We ran r2SCAN+U on AgNi2TeO6 (No. 1) (remark: may be too low, without LO-TO splitting) and found that its highest phonon frequency is 682 cm-1. When LaCuZnP2 (No. 156) is calculated with HSE06 + spin-orbit coupling, the undoped Seebeck coefficient (300 K) is -71 μV/K, the undoped Seebeck coefficient (600 K) is -52 μV/K and the undoped Seebeck coefficient (900 K) is -30 μV/K. When Cu2MgSiSe4 (I-42m) (at 600 K) is calculated with r2SCAN, the median free path (heat carriers) is 53 nm, the median speed (heat carriers) is 2.3 km/s and the median lifetime (heat carriers) is 19 ps. When electron carriers in Pb5Zr3Ti2O15 (PZT 60/40) (No. 35) is calculated with r2SCAN + spin-orbit coupling, the highest power factor over relaxation time (300 K) is 8.4 ×10¹⁰ W/(m K² s), the highest power factor over relaxation time (600 K) is 18 ×10¹⁰ W/(m K² s) and the highest power factor over relaxation time (900 K) is 25 ×10¹⁰ W/(m K² s).